According to GGA-PBEsol, Co2Ni2Ru (space group #166) (remark: not the ground state) has a DOS near EF (about ±0.2 eV) of 1.426 states/eV per atom, a DOS spin polarization near EF of -43.11 % and a largest atomic spin magnetic moment of 1.398 μ_B. According to GGA-PBE, Ga2NAs (space group P3m1) (-1% uniaxial strain along [11-20]) has a DOS near EF (about ±0.2 eV) of 0.143 states/eV per atom, a strain energy of 0.661 meV/atom and a uniaxial tensile stress (negative in compression) of -1.094 GPa. At the GGA-PBE level, GeRuSe4 (space group Cmmm) shows a DOS near EF (about ±0.2 eV) of 0.836 states/eV per atom. At the r²SCAN level, TaTiIr2 (space group #123) shows a DOS near EF (about ±0.2 eV) of 0.542 states/eV per atom.